Q: What does DFT-PBEsol give for tetragonal LiPt2In in P4/mmm?
A: The ΔH_f is -0.59 eV atom⁻¹.